Simulation summary

formula & symmetry & functional & net magnetization [Bohr magnetons per atom] \\
\hline
WTcIr2 & Pmm2 & r2SCAN & 0.00 \\